Calculated properties

Q: What does rev-vdW-DF2 give for an ultrathin sheet of graphite (C) (space group P6_3/mmc, #194) (number of layers: 3) (remark: doubtful: differences from other cells or methods may come from unequal k-meshes, smearings or other settings)?
A: The cleavage energy is 0.4 J/m².

Task: estimate the PBEsol result for SrCaMg2O8 (space group P-1).
Answer: E_form -1.8 eV/atom

Task: estimate the PBE0@PBE result for BiGe4InSb2Te10 (space group Pm, #6).
Answer: calculated VBM–CBM gap 1.1 eV

Task: estimate the r²SCAN+rVV10 result for N2NbZr (space group P-6m2, #187).
Answer: electronic DOS in a window of about ±0.2 eV centered on the Fermi energy 0.385 states/eV per atom and Fermi-surface average of v_F 4.225 10⁵ m/s

Q: What does HSE06 give for the (11-20) face of ordered Sn0.5Ge0.5S0.5Te0.5 (space group R3m, #160) (4.2 Å slab)?
A: The calculated VBM–CBM gap is 1.6 eV.

Q: What does vdW-DF give for the (001) face of ZrSi2-type Ge2Hf (5.6 Å slab) (remark: doubtful)?
A: The electronic DOS in a window of about ±0.2 eV centered on the Fermi energy is 0.483 states/eV per atom.

Task: estimate the AM05 result for ordered Sn0.25Ge0.5Si0.25O2 (space group P-1, #2).
Answer: reciprocal of the direction-averaged inverse hole effective mass 1.314 m₀

Task: estimate the r2SCAN result for the (010) surface of LaAu (space group Cmcm) (22.7 Å film).
Answer: work function φ 2.7 eV